Calculated properties

When the F$_\text{O}$–N$_\text{O}$ center in monoclinic ZrO$_{2}$ [P2$_{1}$/c, no. 14] (charge -1, spin 1/2, on the O site with 4 Zr at a mean 2.21 Å and the O site with 3 Zr at a mean 2.09 Å, about C1 symmetry, nucleus: Zr with 7 O at 2.06 to 2.30 Å, 5.7 Å from the atom with the most spin) is calculated with HSE06 (remark: not checked against measurements), the quadrupole coupling eQVzz/h of ⁹¹Zr is -24.2 MHz and the field-gradient asymmetry η is 0.29.